## hexagonal lithium peroxide (space group P63/mmc), -0.75% [1-100] uniaxial strain
DD-r²SCANH results
onset of the high-absorption region (α ≥ 10/μm): 7.473 eV
reflectance at 589 nm: 4.940 %
n(589 nm): 1.571
extinction coefficient at 589 nm: 0.000
n(193 nm): 1.748
extinction coefficient at 193 nm: 0.001

## Mg3SnSi2O8 (space group C2/m)
Hartree-Fock results
onset of the high-absorption region (α ≥ 10/μm): 9.330 eV
reflectance at 589 nm: 4.838 %
n(589 nm): 1.564
extinction coefficient at 589 nm: 0.000
n(193 nm): 1.655
extinction coefficient at 193 nm: 0.000

## Pb2SnZnTe4 (lead tin zinc telluride) (space group Pm)
TASK results
onset of the high-absorption region (α ≥ 10/μm): 2.512 eV
reflectance at 589 nm: 30.86 %
n(589 nm): 3.495
extinction coefficient at 589 nm: 0.117
n(193 nm): 1.216
extinction coefficient at 193 nm: 1.777

## La3Cu3Sb4 (space group I-43d), at 6 GPa
GGA-PBEsol results
onset of the high-absorption region (α ≥ 10/μm): 1.124 eV
reflectance at 589 nm: 53.75 %
n(589 nm): 4.624
extinction coefficient at 589 nm: 2.892
n(193 nm): 1.219
extinction coefficient at 193 nm: 2.410

## CdZnSnO4 (cadmium zinc tin oxide) (space group P2/m)
HSEsol results
onset of the high-absorption region (α ≥ 10/μm): 3.861 eV
reflectance at 589 nm: 11.97 %
n(589 nm): 2.058
extinction coefficient at 589 nm: 0.000
n(193 nm): 2.135
extinction coefficient at 193 nm: 0.505

## lutetium(III) telluride (Lu2Te3) (space group R-3m)
rev-vdW-DF2 results
onset of the high-absorption region (α ≥ 10/μm): 1.815 eV
reflectance at 589 nm: 41.04 %
n(589 nm): 3.883
extinction coefficient at 589 nm: 1.582
n(193 nm): 1.548
extinction coefficient at 193 nm: 2.034

## Li4SnSiS6 (space group P1), +4.5% uniaxial strain along [100]
GGA-PBEsol results
onset of the high-absorption region (α ≥ 10/μm): 2.591 eV
reflectance at 589 nm: 20.16 %
n(589 nm): 2.630
extinction coefficient at 589 nm: 0.001
n(193 nm): 2.154
extinction coefficient at 193 nm: 1.459

## GaAl4P4As (space group R3m)
revPBE0 results
onset of the high-absorption region (α ≥ 10/μm): 4.635 eV
reflectance at 589 nm: 21.53 %
n(589 nm): 2.732
extinction coefficient at 589 nm: 0.000
n(193 nm): 3.049
extinction coefficient at 193 nm: 3.585

## CuCNS (space group P63mc)
SCAN+rVV10 results
onset of the high-absorption region (α ≥ 10/μm): 3.295 eV
reflectance at 589 nm: 17.52 %
n(589 nm): 2.440
extinction coefficient at 589 nm: 0.000
n(193 nm): 1.617
extinction coefficient at 193 nm: 0.721

## ytterbium borate (YbBO3) (space group R-3c)
GGA-PBEsol results
onset of the high-absorption region (α ≥ 10/μm): 6.363 eV
reflectance at 589 nm: 9.610 %
n(589 nm): 1.899
extinction coefficient at 589 nm: 0.000
n(193 nm): 2.539
extinction coefficient at 193 nm: 0.176
observed: YbBO3 (phase not stated): refractive index 1.822 (at 589 nm, greatest principal value)

## Cd3HgS4 (cadmium mercury sulfide) (space group Amm2)
DD-PBE0 results
onset of the high-absorption region (α ≥ 10/μm): 2.923 eV
reflectance at 589 nm: 19.82 %
n(589 nm): 2.540
extinction coefficient at 589 nm: 0.373
n(193 nm): 2.184
extinction coefficient at 193 nm: 1.356

## sillimanite (Al2SiO5)
GGA-PBEsol results
onset of the high-absorption region (α ≥ 10/μm): 6.618 eV
reflectance at 589 nm: 7.186 %
n(589 nm): 1.732
extinction coefficient at 589 nm: 0.000
n(193 nm): 2.045
extinction coefficient at 193 nm: 0.115
observed: refractive index 1.66 (sillimanite, at 589 nm, average over directions)

## aluminum tetraoxycarbide (Al4CO4) (space group Cmc21)
v2-sregTM results
onset of the high-absorption region (α ≥ 10/μm): 5.210 eV
reflectance at 589 nm: 9.307 %
n(589 nm): 1.878
extinction coefficient at 589 nm: 0.000
n(193 nm): 2.425
extinction coefficient at 193 nm: 0.780
observed: Al4CO4 (orthorhombic): refractive index 1.985 (at 589 nm, least principal value)

## CaLa2TiO6 (calcium lanthanum titanium oxide) (space group R-3), using the CaLa2ZrO6 cell parameters
GGA-PBEsol results
onset of the high-absorption region (α ≥ 10/μm): 3.395 eV
reflectance at 589 nm: 17.49 %
n(589 nm): 2.438
extinction coefficient at 589 nm: 0.000
n(193 nm): 2.383
extinction coefficient at 193 nm: 1.147

## GeTiO3 (space group P4mm), using the GeZrO3 cell parameters
GGA-PBEsol results
onset of the high-absorption region (α ≥ 10/μm): 2.749 eV
reflectance at 589 nm: 22.61 %
n(589 nm): 2.813
extinction coefficient at 589 nm: 0.000
n(193 nm): 2.341
extinction coefficient at 193 nm: 2.383

## Ga2SeSTe (space group Cc), under +3% shear between [010] and [001]
GGA-PBEsol results
onset of the high-absorption region (α ≥ 10/μm): 2.331 eV
reflectance at 589 nm: 30.81 %
n(589 nm): 3.478
extinction coefficient at 589 nm: 0.232
n(193 nm): 1.813
extinction coefficient at 193 nm: 2.070